Computed values

r²SCAN predicts that Mg2YPd2 (I4/mmm) (in the Mg2YNi2 lattice) has a mean nearest-neighbor separation of 2.650 Å and an average distance from the Pd site to its first coordination shell of 2.522 Å.

r2SCAN+rVV10 predicts that ordered Sn0.4Si0.1Ge0.5 (Imm2) (biaxially strained by -3% in the (010) plane) has an electronic density of states near the Fermi level (within about 0.2 eV) of 0.079 states/eV per atom.

HSE gives CsBrF2 (R-3m) (biaxially strained by -1.5% in the (0001) plane) a theoretical lowest direct bandgap of 4.900 eV.

r²SCAN predicts that YBS3 (C2/m) has a ΔH_f of -1.35 eV/atom.

HSE03 predicts that MnFe2Pt3 (P4/mmm) (remark: not the ground state; doubtful: the result may have an error that comes from the set-up or the analysis; without LO-TO splitting) has a top zone-centre optical mode of 196 1/cm.

PET-OMat-S (machine-learned potential) gives ScZr2ZnN (P4/mmm) (remark: without LO-TO splitting) a top zone-centre optical mode of 574 1/cm.

rVV10 predicts that KSnFI2 (P21/m) (biaxially strained by -1.5% in the (001) plane) (remark: without LO-TO splitting) has a top zone-centre optical mode of 368 1/cm.

optB86b-vdW predicts that Al4BP5 (R3m) (remark: doubtful: it includes the strain energy of another functional's geometry) has a ΔH_f of -0.45 eV/atom.

r2SCAN+SOC gives VRh3 (P63/mmc) a ΔH_f of -0.42 eV/atom.

r²SCAN predicts that NaNCO (R-3) (remark: without LO-TO splitting) has a top zone-centre optical mode of 2178 1/cm.

DFT-LDA predicts that In2GaAl2As5 (Imm2) has an average volume per atom of 24.4 Å³/atom.

r²SCAN predicts that K2SrCd2S4 (C2/m) has a conduction-band effective mass of 0.31 m_0.